{"formula": "N on O's site in amorphous In-Ga-Zn oxide (In:Ga:Zn = 4:2:3)", "case": "at an O site originally bonded to Ga at 1.80 Å, Zn at 1.89 Å, In at 2.14 Å, Fermi level at the conduction band minimum, against ½N2 and ½O2", "xc": "r²SCAN", "remark": "a learned potential made the glass; not checked against measurements, and a related check on crystals missed; one site in one model", "defect formation energy E^f[X^q] for q = +1 [eV]": 5.30, "defect formation energy E^f[X^q] for q = -1 [eV]": 3.94}
{"formula": "amorphous InGaZnO4 of low density (4.75 g/cm³)", "case": "O atom (bonded to 1 Ga and 2 Zn at 1.86 to 1.94 Å), defect-free, quenched sample 5", "xc": "r2SCAN with semicore states", "remark": "such values missed their lab check; a learned potential made the glass", "¹⁷O NMR quadrupolar coupling parameter C_Q [MHz]": 3.34}